[PBEsol] Mg2Be2Se3Te (space group R3m, rhombohedral), [1-100] axis strained by +2%, remaining dimensions unchanged: computed band-gap energy = 0.97 eV
[HSE06] Rb4TeSe (space group P4/mmm): computed band-gap energy = 2.62 eV
[PBEsol] PtBaTe (space group I41md, tetragonal): computed band-gap energy = 0.00 eV
[r²SCAN-L] AlGaHf (space group P4/nmm, tetragonal): computed band-gap energy = 0.00 eV